Simulation summary

Compound; Space group; System; Method; Softest optical mode frequency at q = 0 (negative if unstable) [cm⁻¹]
K2CaZrS4; P2/m; -; BEEF-vdW; 36.28
ordered LaSn0.25Ge0.75; Cm, No. 8; (010) biaxial strain, ε = -1%; PBEsol; 61.45